Al1 As1 Ti1(010) slab in Fdd2, 11.1-Å-thick slab by PET-OMat-S (machine-learned potential) => surface energy 1.4 J/m²
Au1 Cu1(100) slab in Pmmn, 7.0-Å-thick slab by MACE-MPA-0 (machine-learned potential) => surface energy 1.1 J/m²
Al1 N1 W2(10-10) slab in P63/mmc, 4.9-Å-thick slab by DFT-PBE => surface energy 1.8 J/m²
Pd1 Pt1 Si2(100) slab in Pmn21, 8.8-Å-thick slab by DFT-PBEsol => surface energy 1.7 J/m²
Al1 In2 N1 Sb2(11-20) slab in P3m1, 4.1-Å-thick slab by DFT-PBEsol => surface energy 0.2 J/m²
hcp Mn(0001) slab in P63/mmc, 8.0-Å-thick slab by DFT-r2SCAN (remark: doubtful: it includes the strain energy of another functional's geometry) => surface energy 2.7 J/m²
P3 Re1(001) slab in Pnma, 7.8-Å-thick slab by PET-OMAD-S (machine-learned potential) => surface energy 2.1 J/m²
Cu in Fm-3m, (001) surface, 8.9 Å film by DFT-PBE (remark: doubtful: it includes the strain energy of another functional's geometry) => surface energy 1.5 J/m²; vs experimental value: Cu (Fm-3m): mean surface energy 1.78 J/m²
O4 Ru1 W1(100) slab in Cmmm, 6.8-Å-thick slab by DFT-PBE => surface energy 1.1 J/m²
ordered Hf0.5Ti0.5N(110) slab in P4/mmm, 8.8-Å-thick slab by DFT (LDA) (remark: doubtful: it includes the strain energy of another functional's geometry) => surface energy 1.8 J/m²
Hf1 N3 Zr2(001) slab in I4/mmm, 13.7-Å-thick slab by DFT-PBE => surface energy 1.5 J/m²
Pd(110) slab, 6.9-Å-thick slab by DFT-PBEsol => surface energy 2.0 J/m²; vs experimental value: Pd (fcc, Fm-3m): mean surface energy 2.1 J/m²
Ge1 Mo1 Si1(110) slab in I4mm, 11.5-Å-thick slab by DFT (LDA) (remark: doubtful: it includes the strain energy of another functional's geometry) => surface energy 2.3 J/m²
3C-AlN(110) slab, 20.1-Å-thick slab by DFT-PBE (remark: doubtful: it includes the strain energy of another functional's geometry) => surface energy 2.4 J/m²
Bi1 Ga1 In2 Sb2(010) slab in Imm2, 6.9-Å-thick slab by DFT-PBEsol => surface energy 0.5 J/m²
ordered Ta0.25Nb0.75N(100) slab in Imm2, 7.3-Å-thick slab by PET-MAD-S 1.6 (machine-learned potential) => surface energy 3.4 J/m²
Ga4 Ge1 S8(110) slab in C2/m, 7.0-Å-thick slab by DFT-PBE (remark: doubtful: the cells may differ in a second way, such as a distortion that only some of them made, so their differences needn't come from the stated change) => surface energy 0.0 J/m²
zinc-blende MgSe(110) slab, 8.4-Å-thick slab by DFT-r2SCAN => surface energy 0.5 J/m²
cristobalite-type GeO2(100) slab in P41212, 7.5-Å-thick slab by PBEsol+D3(BJ) (remark: doubtful: it includes the strain energy of another functional's geometry) => surface energy 0.5 J/m²
rutile-type PdF2 in P42/mnm, (100) surface, 4.8 Å film by PET-MAD-S 1.6 (machine-learned potential) => surface energy 0.7 J/m²
ordered Mg0.8Cd0.2S(100) slab in I-4m2, 6.0-Å-thick slab by PET-OMAD-S (machine-learned potential) => surface energy 0.6 J/m²
CuCrSe2 in R3m, (11-20) surface, 7.4 Å film by PET-OMat-S (machine-learned potential) => surface energy 0.5 J/m²
Bi2 Sb2 Se1 Te5(010) slab in Cm, 6.4-Å-thick slab by DFT-PBE (remark: doubtful: it includes the strain energy of another functional's geometry) => surface energy 0.4 J/m²
Ag1 Cu1 Sn1(001) slab in I4/mmm, 19.2-Å-thick slab by PET-MAD-S 1.6 (machine-learned potential) => surface energy 0.6 J/m²